First-principles data

| compound | system | theory | remark | result |
|---|---|---|---|---|
| otherwise hydrogen-terminated Si(001) 2x1 surface with rebonded SB-type steps | reaction NH3(g) → NH2* + H* (dissociative adsorption) at two neighbouring rebonded atoms at a step's foot (bare Si and bare Si), 4.73 nm² cell | RPBE//r²SCAN+rVV10 | r2SCAN+rVV10 missed its lab check on barriers | activation energy with respect to the adsorbed reactant 0.39 eV; TS energy vs. separated reactants -0.62 eV; reverse reaction barrier 1.50 eV |
| amorphous SiO<sub>2</sub> with an areal OH density of 4.1 groups/nm² | reaction O-SiH3* + H2O → O-SiH2(OH)* + H2 (co-reactant's ligand exchange; following O-H* + SiH3(NiPr2) → O-SiH3* + HNiPr2; the grafted Si is bonded to one O of the surface), 1.45 nm² cell | RPBE//r²SCAN+rVV10 | r2SCAN+rVV10 missed its lab check on barriers; one patch of a glass that a learned potential made | activation energy with respect to the adsorbed reactant 1.46 eV; TS energy vs. separated reactants 1.13 eV; E<sub>b</sub>,rev referenced to the adsorbed products 2.14 eV |
| clean Si(001)-2×1, strained by −1.5% in its plane | reaction P (adatom) + Si (top layer) → P (top layer) + Si (adatom) (an adatom's exchange into the top layer), 2.29 nm² cell | rev-vdW-DF2//r²SCAN+rVV10 | not checked against measurements | activation energy 0.89 eV; reverse reaction barrier 0.97 eV |
| OH/NH-terminated β-Si<sub>3</sub>N<sub>4</sub>(0001) (6.0 OH/nm², 6.0 NH/nm²) | etch step (*N)SiF3 + HF(g) + H2O(g) → *NH + H2O(g) + SiF4(g) (HF breaking the last Si-N back bond, with H2O as the proton's relay; once the site has reacted with 2 HF), 1.50 nm² cell | HSE06-D3(BJ)//r²SCAN+rVV10 with a ωB97M-V cluster correction | r2SCAN+rVV10 missed its lab check on barriers; the surface is metastable, as it has a lower form | reaction barrier measured from the adsorbed initial state 1.48 eV; E<sub>TS</sub> (relative to separated reactants) 0.36 eV; reverse activation barrier with respect to the adsorbed final state 2.02 eV |
| bare monoclinic HfO2(-111) | reaction HfCl3* → HfCl2* + Cl* (further dissociation; following HfCl4 → HfCl3* + Cl*; the grafted Hf is bonded to two O of the surface), 1.31 nm² cell | ωB97M-V//r²SCAN+rVV10 | not checked against measurements | E<sub>a</sub> from the start of the path 0.59 eV; reverse reaction barrier 0.11 eV; effective energy barrier (largest climb from any state to any later state on the path) 0.59 eV |